First-principles data

With PBEsol, we obtain for Be1 Cu3 Te4 (P-43m) a B_0 of 64 GPa.

With PBEsol, we obtain for Ga5ScN6 (Pmm2) (on the lattice of Ga5AlN6) a B_0 of 222 GPa.

Calculations on Ge1 Ta1 V1 (Imma) with PET-OMat-S (machine-learned potential) yield a B_0 of 186 GPa.

With PET-MAD-S 1.6+D3(BJ) (machine-learned potential), we obtain for Cd1 Hg3 Te4 (R3m) a B_0 of 41 GPa.